Simulation summary

PBE0-D3(BJ) gives the gas-phase reaction ZrCl3(NHMe) → ZrHCl3 + HN=CH2 (remark: not checked against measurements; the saddle lies below the separated products) a Δ‡H at 298 K (one step) of 191.6 kJ/mol and a Δ‡S (one step, 298 K, 1 bar) of -12 J/(mol K).

PBEsol ΔSCF on r2SCAN+rVV10 geometries predicts that a surface W atom (bonded to 10 W, and to C and Ru of the adsorbate; 0.1 Å above the adsorbate-free surface's top heavy atom) beside intact adsorbed Ru(EtCp)2 on bare (110)-oriented tungsten surface (coverage 0.88 per nm²) (remark: its lab check passed, but had no case like this; partly dissociated, with a bond stretched by over 18%) has a W 4f7/2 binding energy (referenced to the Fermi level, calibrated to one measured line) of 31.35 eV and a ΔBE(W 4f7/2) vs. the substrate peak of -0.04 eV.

transition-state theory on CCSD(T)//PBE0-D3(BJ) gives the gas-phase reaction SnH3(NEtMe) → SnH2 + HNEtMe (remark: not checked against measurements) a log10 k_uni (s⁻¹) in the high-pressure limit at 200 °C of -6.8, a log10 k_uni (s⁻¹) in the high-pressure limit at 300 °C of -3.3 and a log10 k_uni (s⁻¹) in the high-pressure limit at 400 °C of -0.8.

PBE0-D3(BJ) predicts that gaseous Cu(hfac)2(NH2Me) (hfac: hexafluoroacetylacetonato) has a shortest center-to-ligand Cu-O distance of 1.938 Å, a d_max(Cu-O), center to ligand of 2.183 Å, a Cu-L bond length (L bound through N) of 2.016 Å, a q(Cu) of the central atom, IAO of 1.30 e and a q_Bader(Cu), central atom of 1.27 e.

HSE06 on r2SCAN geometries predicts that an O atom (bonded to 1 In, 1 Ga and 1 Zn; 2.87 Å from the defect) at interstitial H (charge -1; as H on metal; nearest metals Ga at 1.6 Å, Ga at 1.8 Å, Ga at 2.6 Å, Zn at 2.7 Å and Zn at 3.4 Å) in a-InGaZnO4 (low density, 5.24 g/cc) (remark: such values missed their lab check; a learned potential made the glass; usually not the lowest form at this charge) has a ¹⁷O NMR quadrupolar coupling parameter C_Q of 4.29 MHz.

rev-vdW-DF2//r2SCAN+rVV10 predicts that the reaction AlEt3 → C6H14Al* + H* (by C-H scission; AlEt3 = triethylaluminium) at a full inhibitor layer of butanethiol (bound by BuSH → C4H9S* + ½ H2; 5.9 per nm²) on Mo (110), bare (1.54 nm² cell) (remark: not checked against measurements; a structure isn't fully relaxed; from a constrained structure, not a true saddle; the inhibitors move aside, over an unknown barrier) has a transition-state energy referenced to the reactants at infinite separation of 2.76 eV, an E_TS − E_IS, with the adsorbed state as initial state (IS) of 3.25 eV and a shift of the transition-state energy by the inhibitor, inhibited less uninhibited surface, each at its best site of 4.61 eV.

r2SCAN+rVV10 predicts that the reaction Si2H6 → SiH2(SiH3)* + H* (opening one of the surface's Si-Si bonds) on Si(100)-(2×1):H with one H per dimer atom (1.18 nm² cell) has a length of the new Si-Si bond in the product of 2.35 Å and a length of the new H-Si bond in the product of 1.49 Å.

a collision-limit estimate on CCSD(T)//PBE0-D3(BJ) gives the gas-phase reaction AlCl2(OEt) → AlCl(OEt) + Cl (remark: not checked against measurements) a log10 of the upper-bound first-order rate constant (s⁻¹) in the high-pressure limit at 200 °C of -36.7, a log10 of the upper-bound first-order rate constant (s⁻¹) in the high-pressure limit at 300 °C of -27.3 and a log10 of the upper-bound first-order rate constant (s⁻¹) in the high-pressure limit at 400 °C of -20.8.

HSE06+rVV10 on r2SCAN+rVV10 geometries predicts that one Hf atom on a free-standing 1H-WS2 sheet with a WS3 vacancy complex cut from the top side, three S neighbours of the missing W being absent (where it lands from above, in a periodic sheet of 77 atoms) has a HOMO energy relative to the vacuum level on the atom's side of -6.06 eV and a lowest unoccupied level relative to vacuum on the atom side of -5.53 eV.

PBEsol+SOC + Landauer transport predicts that the hcp Re(0001)–bcc W(110) contact (listed from the bottom up, matched at 15:14 surface cells, strained by up to 0.7%, each crystal's close-packed rows turned from the last one's by 11°) (remark: the same calculation in r2SCAN missed its lab check; an idealized interface; may not be converged) has a RA of 1.54 fΩ m², an electron reflection coefficient R (mean), bottom Re side incidence of 64.5 %, a 1 − T̄ for electrons incident from the upper W (T̄ = mean transmission probability) of 50.4 % and a Landauer conductance per unit cross-sectional area of 0.3741 ×10¹⁵ S/m².

r²SCAN predicts that diffusion of the Al vacancy along the coincidence interface of Al3Sc(111) with Ti-terminated TiN(111) (matched at 1:4 surface cells, rotated by 0°, TiN strained by -3.4% and -3.4%) (remark: this method missed its lab check; an idealized interface) has an E_m along [10-1] of 1.13 eV, an E_m along [-12-1] of 1.13 eV, an excess migration barrier over bulk for the easiest direction of 0.08 eV and a migration barrier in the easiest direction minus the bulk's, plus the segregation energy of 0.22 eV.

r²SCAN predicts that the point defect Cl(i) in Al1 As1 (in the lowest form on its migration path) (remark: not checked against measurements) has a ΔV_rel (q = +1, E_F = E_V) of 22.9 Å^3 and a relaxation volume for q = +1, E_F at the CBM of 19.8 Å^3.

optB88-vdW//rev-vdW-DF2 gives HMe-amd adsorbed on Ru/Si-terminated CsCl-type RuSi(110) (HMe-amd: N,N'-dimethylacetamidine) (remark: the same calculation in rev-vdW-DF2 missed its lab check) an E_ads (negative if bound) of -1.35 eV and a ΔE_f (vs. CH4(g), NH3(g), H2(g)) of 3.14 eV.

PBEsol + non-self-consistent spin-orbit coupling on rescaled r2SCAN geometries gives an unsupported (110) film with a thickness of 2.29 nm, made of cubic Rh in Fm-3m, #225 (17 atomic layers, 300 K, current along [1-10]) (remark: not checked against measurements; functionals differ widely on its moments) a ballistic Landauer conductance per unit width at μ − E_F = -0.2 eV of 45.9 G₀/nm, a ballistic Landauer conductance per unit width at μ − E_F = -0.1 eV of 47.6 G₀/nm, a ballistic Landauer conductance per unit width at μ − E_F = +0.1 eV of 48.7 G₀/nm and a ballistic Landauer conductance per unit width at μ − E_F = +0.2 eV of 49.2 G₀/nm.

RPBE//rev-vdW-DF2 gives the reaction CH2CNHC* → CH2CNC* + H* on Ru(0001) (remark: not checked against measurements) a Δ_rE for separately adsorbed species of 0.02 eV.

LDA predicts that La-substituted Ga0.75Sc0.25N in the zinc blende structure, with a La cation site fraction of 4.17% (stress-free, one quasi-random Ga34Sc12La2N48 cell) (remark: not checked against measurements) has an energy difference from the wurtzite phase, E − E_wurtzite of 60.2 meV per formula unit.